DFT results

La₂PdCu in #38 by DFT-PBEsol => N(E) within ~0.2 eV of EF 1.019 states/eV per atom, average electron speed at the Fermi level 2.942 10⁵ m/s, GH 13.62 GPa, Hill Young's modulus EH 38.01 GPa, polarization-averaged intraband plasma energy 3.684 eV, direction-averaged resistivity scaling figure of merit (ρ0λ) 13.50 10⁻¹⁶ Ω m²